Calculated properties

Sc$_{5}$SiSe$_{4}$ (space group I4/m) by GGA-PBEsol -> energy of formation -1.55 eV/atom
La2NHCl2 (space group Ibam), Ba on La's site by the study of a defect (r2SCAN, against HSE06's band edges) -> defect's formation energy in mid-gap, under the growth that favours it 1.77 eV
PaZr2 (space group P-6m2), (10-11) surface by r2SCAN+rVV10 -> surface energy 1.70 J/m2
Tl$_{2}$Ba$_{5}$I$_{2}$ (space group Cmce) by HSE06 hybrid DFT -> calculated band gap 0.17 eV
InGa3Sb4 (space group P-43m) by HSE06 with spin-orbit coupling where it matters, averaged at 300 K, over all directions -> mean hole mass in HSE06 0.31 mₑ
SnTi$_{7}$Zn$_{16}$O$_{32}$ (space group C2) by r2SCANh -> volume 10.8 Å³/atom
orthorhombic BaSiO$_{3}$, (001) face by r2SCAN meta-GGA -> surface energy 0.48 J/m2
InAu$_{2}$Ho$_{2}$ (space group P4/mbm), (111) face by r2SCAN meta-GGA -> surface energy 1.18 J/m2